Compound; Case; Method; Remark; Preferred areal density based on per-molecule energy (2.29 versus 4.58) [molecules/nm²]
(-111) face of bare monoclinic HfO2; ordered monolayer of the phosphonic acid C8H19O3P (R-PO(OH)2 → RPO3H* + H*, R = octyl, H* on a surface anion); optB88-vdW on rev-vdW-DF2 geometries; "this kind of calculation missed its lab check; at one density or more, a proton has passed between the heads, so the equation gives their average form; at one density or more, protons moved, so the layer isn't quite the equation's product"; 2.29